When adsorbed Ru(CH₂C(CH)CH₂) on Ru(10-11) is calculated with rev-vdW-DF2, the net Bader charge on the adsorbate is -0.56 e, the work function change on adsorption (one adsorbate per 0.93 nm²) is -0.68 eV and the highest harmonic wavenumber of the adsorbate is 3021 cm-1.
We ran rev-vdW-DF2 on Mo((CH3)3CN)2Cl adsorbed on Mo(110) (remark: some starts fell apart, so it may be short-lived) and found that its net Bader charge on the adsorbate is -1.50 e, its work function change on adsorption (one adsorbate per 1.75 nm²) is -0.97 eV and its highest harmonic wavenumber of the adsorbate is 3015 cm-1.